Calculated properties

* polar Pca2₁ HfO2 with cation-site fractions of 12.5% Lu and 12.5% Ta, stress-free, one quasi-random Hf24Lu4Ta4O64 cell, uniform polarization reversal with oxygen crossing the cation planes, through Pbcm: r²SCAN+rVV10 (remark: this method missed its lab check; real films switch at far lower fields) intrinsic coercive field for forward switching, from the steepest slope of the energy path 17.8 MV/cm, intrinsic coercive field for backward switching, from the steepest slope of the energy path 18.3 MV/cm
* polar o-phase of ZrO2 (Pca2_1) with Ge substituting 6.25% of the cations and 1.56% of the O sites left vacant without charge compensation, stress-free, one quasi-random Zr30Ge2O63 cell, uniform polarization reversal with the polar and spacer layers swapping roles: DFT (PBEsol) (remark: the same calculation in r2SCAN+rVV10 missed its lab check; real films switch at far lower fields) intrinsic coercive field for forward switching, from the steepest slope of the energy path 6.9 MV/cm, intrinsic coercive field for backward switching, from the steepest slope of the energy path 4.6 MV/cm
* Gd–Ce co-doped polar o-phase HfO2 (Pca2_1) with Gd on 6.25% and Ce on 3.12% of cation sites, compensated by vacancies on 1.56% of O sites, stress-free, one quasi-random Hf29Gd2CeO63 cell, uniform polarization reversal through the tetragonal structure: DFT (PBEsol) (remark: the same calculation in r2SCAN+rVV10 missed its lab check; real films switch at far lower fields) intrinsic coercive field for forward switching, from the steepest slope of the energy path 13.3 MV/cm, intrinsic coercive field for backward switching, from the steepest slope of the energy path 10.1 MV/cm
* wurtzite GaN with 25% Sc on the cation sublattice, stress-free, one quasi-random Ga36Sc12N48 cell, uniform polarization reversal through the layered hexagonal structure: r2SCAN meta-GGA (remark: the same calculation in r2SCAN+rVV10 missed its lab check; real films switch at far lower fields) intrinsic coercive field for forward switching, from the steepest slope of the energy path 26.6 MV/cm, intrinsic coercive field for backward switching, from the steepest slope of the energy path 26.3 MV/cm
* wurtzite AlN with 16.7% Gd on the cation sublattice, (0001) film at -1% biaxial strain, one quasi-random Al40Gd8N48 cell, uniform polarization reversal through the layered hexagonal structure: r2SCAN meta-GGA (remark: the same calculation in r2SCAN+rVV10 missed its lab check; real films switch at far lower fields) intrinsic coercive field for forward switching, from the steepest slope of the energy path 41.1 MV/cm, intrinsic coercive field for backward switching, from the steepest slope of the energy path 40.3 MV/cm
* polar orthorhombic (Pca21) HfO2 with Gd on 12.5% of the cation sites and Ta on 12.5% of the cation sites, stress-free, one quasi-random Hf24Gd4Ta4O64 cell, uniform polarization reversal with oxygen crossing the cation planes, through Pbcm: DFT (PBEsol) (remark: the same calculation in r2SCAN+rVV10 missed its lab check; real films switch at far lower fields) intrinsic coercive field for forward switching, from the steepest slope of the energy path 17.2 MV/cm, intrinsic coercive field for backward switching, from the steepest slope of the energy path 18.0 MV/cm
* wurtzite AlN with 8.33% In on the cation sublattice, (0001) film at -3% biaxial strain, one quasi-random Al44In4N48 cell, uniform polarization reversal through the layered hexagonal structure: DFT (PBEsol) (remark: the same calculation in r2SCAN+rVV10 missed its lab check; real films switch at far lower fields) intrinsic coercive field for forward switching, from the steepest slope of the energy path 53.4 MV/cm, intrinsic coercive field for backward switching, from the steepest slope of the energy path 53.1 MV/cm
* wurtzite AlN with 8.33% Lu on the cation sublattice, (0001) film at -1% biaxial strain, one quasi-random Al44Lu4N48 cell, uniform polarization reversal through the layered hexagonal structure: r²SCAN+rVV10 (remark: this method missed its lab check; real films switch at far lower fields) intrinsic coercive field for forward switching, from the steepest slope of the energy path 39.4 MV/cm, intrinsic coercive field for backward switching, from the steepest slope of the energy path 39.4 MV/cm
* AlN (wurtzite), Mg content 12.5% and Sn content 12.5% of cation sites, stress-free, one quasi-random Al36Mg6Sn6N48 cell, uniform polarization reversal through the layered hexagonal structure: DFT-LDA (remark: the same calculation in r2SCAN+rVV10 missed its lab check; real films switch at far lower fields) intrinsic coercive field for forward switching, from the steepest slope of the energy path 23.4 MV/cm, intrinsic coercive field for backward switching, from the steepest slope of the energy path 22.8 MV/cm
* Ca-doped polar orthorhombic HfO2 (Pca2₁) with Ca on 3.12% of cation sites and charge-compensating vacancies on 1.56% of O sites, (001) film at -3% biaxial strain, one quasi-random Hf31CaO63 cell, uniform polarization reversal with oxygen crossing the cation planes, through Pbcm: DFT-LDA (remark: the same calculation in r2SCAN+rVV10 missed its lab check; real films switch at far lower fields) intrinsic coercive field for forward switching, from the steepest slope of the energy path 23.3 MV/cm, intrinsic coercive field for backward switching, from the steepest slope of the energy path 21.6 MV/cm
* wurtzite GaN with Zr on 18.8% of the cation sites and compensating vacancies on 6.25% of the cation sites, stress-free, one quasi-random Ga36Zr9N48 cell, uniform polarization reversal through the layered hexagonal structure: DFT-LDA (remark: the same calculation in r2SCAN+rVV10 missed its lab check; includes an atom's hop to another site; real films switch at far lower fields) intrinsic coercive field for forward switching, from the steepest slope of the energy path 39.8 MV/cm, intrinsic coercive field for backward switching, from the steepest slope of the energy path 26.8 MV/cm
* Y-substituted polar orthorhombic Hf0.5Zr0.5O2 with Y on 6.25% of cation sites, having compensating vacancies on 1.56% and uncompensated vacancies on 1.56% of its O sites, stress-free, one quasi-random Hf15Zr15Y2O62 cell, uniform polarization reversal with the polar and spacer layers swapping roles: DFT (PBEsol) (remark: the same calculation in r2SCAN+rVV10 missed its lab check; an electronic state is unsure; real films switch at far lower fields) intrinsic coercive field for forward switching, from the steepest slope of the energy path 9.9 MV/cm, intrinsic coercive field for backward switching, from the steepest slope of the energy path 12.3 MV/cm
* Y,F-codoped polar orthorhombic ZrO2 (Pca2₁) with Y on 12.5% of cation sites and F on 6.25% of anion sites, stress-free, one quasi-random Zr28Y4O60F4 cell, uniform polarization reversal through the tetragonal structure: r2SCAN meta-GGA (remark: the same calculation in r2SCAN+rVV10 missed its lab check; the tetragonal structure is distorted; real films switch at far lower fields) intrinsic coercive field for forward switching, from the steepest slope of the energy path 13.4 MV/cm, intrinsic coercive field for backward switching, from the steepest slope of the energy path 8.5 MV/cm
* polar orthorhombic (Pca21) ZrO2 with Ba on 3.12% of the cation sites and compensating vacancies on 1.56% of the O sites, (001) film at -2% biaxial strain, one quasi-random Zr31BaO63 cell, uniform polarization reversal with oxygen crossing the cation planes, through Pbcm: DFT-LDA (remark: the same calculation in r2SCAN+rVV10 missed its lab check; real films switch at far lower fields) intrinsic coercive field for forward switching, from the steepest slope of the energy path 20.0 MV/cm, intrinsic coercive field for backward switching, from the steepest slope of the energy path 17.2 MV/cm
* polar orthorhombic (Pca21) ZrO2 with Nb on 12.5% of the cation sites and N on 6.25% of the anion sites, stress-free, one quasi-random Zr28Nb4O60N4 cell, uniform polarization reversal through the tetragonal structure: DFT (PBEsol) (remark: the same calculation in r2SCAN+rVV10 missed its lab check; the tetragonal structure is distorted; real films switch at far lower fields) intrinsic coercive field for forward switching, from the steepest slope of the energy path 10.0 MV/cm, intrinsic coercive field for backward switching, from the steepest slope of the energy path 11.4 MV/cm
* polar orthorhombic (Pca21) Hf0.5Zr0.5O2 with Y on 6.25% of the cation sites and compensating vacancies on 1.56% of the O sites, (001) film at -2% biaxial strain, one quasi-random Hf15Zr15Y2O63 cell, uniform polarization reversal through the tetragonal structure: r²SCAN+rVV10 (remark: this method missed its lab check; real films switch at far lower fields) intrinsic coercive field for forward switching, from the steepest slope of the energy path 10.5 MV/cm, intrinsic coercive field for backward switching, from the steepest slope of the energy path 7.5 MV/cm
* polar o-Hf0.5Zr0.5O2 with 6.25% of the cations replaced by Sn, stress-free, one quasi-random Hf15Zr15Sn2O64 cell, uniform polarization reversal with oxygen crossing the cation planes, through Pbcm: DFT-LDA (remark: the same calculation in r2SCAN+rVV10 missed its lab check; real films switch at far lower fields) intrinsic coercive field for forward switching, from the steepest slope of the energy path 15.8 MV/cm, intrinsic coercive field for backward switching, from the steepest slope of the energy path 15.8 MV/cm
* cation-deficient wurtzite ZnO with 2.08% of cation sites vacant to compensate Sc on 4.17% of cation sites, stress-free, one quasi-random Zn45Sc2O48 cell, uniform polarization reversal through the layered hexagonal structure: DFT-LDA (remark: the same calculation in r2SCAN+rVV10 missed its lab check; real films switch at far lower fields) intrinsic coercive field for forward switching, from the steepest slope of the energy path 14.7 MV/cm, intrinsic coercive field for backward switching, from the steepest slope of the energy path 15.5 MV/cm
* wurtzite Ga0.75Sc0.25N with In on 12.5% of the cation sites, stress-free, one quasi-random Ga30Sc12In6N48 cell, uniform polarization reversal through the layered hexagonal structure: r²SCAN+rVV10 (remark: this method missed its lab check; real films switch at far lower fields) intrinsic coercive field for forward switching, from the steepest slope of the energy path 22.8 MV/cm, intrinsic coercive field for backward switching, from the steepest slope of the energy path 22.8 MV/cm
* wurtzite AlN with 33.3% Sc on the cation sublattice, (0001) film at 0% biaxial strain, one quasi-random Al32Sc16N48 cell, uniform polarization reversal through the layered hexagonal structure: r²SCAN+rVV10 (remark: this method missed its lab check; real films switch at far lower fields) intrinsic coercive field for forward switching, from the steepest slope of the energy path 22.5 MV/cm, intrinsic coercive field for backward switching, from the steepest slope of the energy path 22.4 MV/cm
* polar o-ZrO2 with 6.25% of the cations replaced by Ti, (001) film at +1% biaxial strain, one quasi-random Zr30Ti2O64 cell, uniform polarization reversal with oxygen crossing the cation planes, through Pbcm: r²SCAN+rVV10 (remark: this method missed its lab check; real films switch at far lower fields) intrinsic coercive field for forward switching, from the steepest slope of the energy path 12.9 MV/cm, intrinsic coercive field for backward switching, from the steepest slope of the energy path 13.0 MV/cm
* Mg-doped polar orthorhombic Hf0.5Zr0.5O2 (Pca2₁) with Mg on 3.12% of cation sites and charge-compensating vacancies on 1.56% of O sites, (001) film at +2% biaxial strain, one quasi-random Zr16Hf15MgO63 cell, uniform polarization reversal with oxygen crossing the cation planes, through Pbcm: r2SCAN meta-GGA (remark: the same calculation in r2SCAN+rVV10 missed its lab check; real films switch at far lower fields) intrinsic coercive field for forward switching, from the steepest slope of the energy path 16.3 MV/cm, intrinsic coercive field for backward switching, from the steepest slope of the energy path 16.3 MV/cm
* polar orthorhombic (Pca21) ZrO2 with Sn on 6.25% of the cation sites and uncompensated vacancies on 1.56% of the O sites, stress-free, one quasi-random Zr30Sn2O63 cell, uniform polarization reversal through the tetragonal structure: r2SCAN meta-GGA (remark: the same calculation in r2SCAN+rVV10 missed its lab check; real films switch at far lower fields) intrinsic coercive field for forward switching, from the steepest slope of the energy path 6.8 MV/cm, intrinsic coercive field for backward switching, from the steepest slope of the energy path 4.5 MV/cm
* wurtzite GaN with 41.7% Sc on the cation sublattice, stress-free, one quasi-random Ga28Sc20N48 cell, uniform polarization reversal through the layered hexagonal structure: DFT-LDA (remark: the same calculation in r2SCAN+rVV10 missed its lab check; real films switch at far lower fields) intrinsic coercive field for forward switching, from the steepest slope of the energy path 11.6 MV/cm, intrinsic coercive field for backward switching, from the steepest slope of the energy path 11.7 MV/cm
* wurtzite GaN with 8.33% Dy on the cation sublattice, stress-free, one quasi-random Ga44Dy4N48 cell, uniform polarization reversal through the layered hexagonal structure: r2SCAN meta-GGA (remark: the same calculation in r2SCAN+rVV10 missed its lab check; real films switch at far lower fields) intrinsic coercive field for forward switching, from the steepest slope of the energy path 35.3 MV/cm, intrinsic coercive field for backward switching, from the steepest slope of the energy path 35.2 MV/cm
* polar o-Hf0.5Zr0.5O2 with 18.8% of the cations replaced by Ti, stress-free, one quasi-random Hf13Zr13Ti6O64 cell, uniform polarization reversal with the polar and spacer layers swapping roles: DFT (PBEsol) (remark: the same calculation in r2SCAN+rVV10 missed its lab check; real films switch at far lower fields) intrinsic coercive field for forward switching, from the steepest slope of the energy path 7.3 MV/cm, intrinsic coercive field for backward switching, from the steepest slope of the energy path 10.9 MV/cm
* Fe-doped polar orthorhombic Hf0.5Zr0.5O2 (Pca2₁) with Fe on 12.5% of cation sites and charge-compensating vacancies on 3.12% of O sites, stress-free, one quasi-random Hf14Zr14Fe4O62 cell, uniform polarization reversal with the polar and spacer layers swapping roles: DFT-LDA (remark: the same calculation in r2SCAN+rVV10 missed its lab check; an electronic state is unsure; real films switch at far lower fields) intrinsic coercive field for forward switching, from the steepest slope of the energy path 10.5 MV/cm, intrinsic coercive field for backward switching, from the steepest slope of the energy path 8.0 MV/cm
* wurtzite Al0.67Sc0.33N with In on 12.5% of the cation sites, stress-free, one quasi-random Al26Sc16In6N48 cell, uniform polarization reversal through the layered hexagonal structure: r²SCAN+rVV10 (remark: this method missed its lab check; real films switch at far lower fields) intrinsic coercive field for forward switching, from the steepest slope of the energy path 14.5 MV/cm, intrinsic coercive field for backward switching, from the steepest slope of the energy path 14.2 MV/cm
* polar orthorhombic (Pca21) ZrO2 with Al on 6.25% of the cation sites, Ce on 3.12% of the cation sites and compensating vacancies on 1.56% of the O sites, stress-free, one quasi-random Zr29Al2CeO63 cell, uniform polarization reversal with oxygen crossing the cation planes, through Pbcm: r²SCAN+rVV10 (remark: this method missed its lab check; real films switch at far lower fields) intrinsic coercive field for forward switching, from the steepest slope of the energy path 13.8 MV/cm, intrinsic coercive field for backward switching, from the steepest slope of the energy path 13.0 MV/cm
* GaN (wurtzite), Mg content 8.33% and Nb content 4.17% of cation sites, stress-free, one quasi-random Ga42Mg4Nb2N48 cell, uniform polarization reversal through the layered hexagonal structure: DFT (PBEsol) (remark: the same calculation in r2SCAN+rVV10 missed its lab check; real films switch at far lower fields) intrinsic coercive field for forward switching, from the steepest slope of the energy path 32.4 MV/cm, intrinsic coercive field for backward switching, from the steepest slope of the energy path 33.0 MV/cm
* polar Pca2₁ Hf0.5Zr0.5O2 with cation-site fractions of 3.12% Lu and 3.12% Ta, stress-free, one quasi-random Hf15Zr15LuTaO64 cell, uniform polarization reversal through the tetragonal structure: DFT-LDA (remark: the same calculation in r2SCAN+rVV10 missed its lab check; real films switch at far lower fields) intrinsic coercive field for forward switching, from the steepest slope of the energy path 14.5 MV/cm, intrinsic coercive field for backward switching, from the steepest slope of the energy path 14.5 MV/cm
* wurtzite Al0.67Sc0.33N with 8.33% Ga on the cation sublattice, (0001) film at +3% biaxial strain, one quasi-random Al28Sc16Ga4N48 cell, uniform polarization reversal through the layered hexagonal structure: r2SCAN meta-GGA (remark: the same calculation in r2SCAN+rVV10 missed its lab check; real films switch at far lower fields) intrinsic coercive field for forward switching, from the steepest slope of the energy path 11.8 MV/cm, intrinsic coercive field for backward switching, from the steepest slope of the energy path 11.7 MV/cm